r²SCAN predicts that Pb on the Ta site in 6H-Ba₄Ta₂O₉ [No. 176] (sublattice concentration 1/4) has a total spin moment per cell of 1 μB and a highest spin moment of any atom of 0.178 μB.
HSE06 predicts that a neutral Zn antisite on the vanadium site in cubic VZn₇ [No. 225] (periodic cell with 32 atoms) (remark: doubtful) has a total spin moment per cell of 8.217 μB.
r²SCAN gives Mo on the Hg site in orthorhombic Cu₂HgSiS₄ [No. 31] (sublattice concentration 1/4) a total spin moment per cell of 2 μB and a highest spin moment of any atom of 1.307 μB.
MS1 predicts that Te on the P site in a sheet of RhPCl₂ (sublattice concentration 1/9) has a total spin moment per cell of 1 μB and a highest spin moment of any atom of 0.268 μB.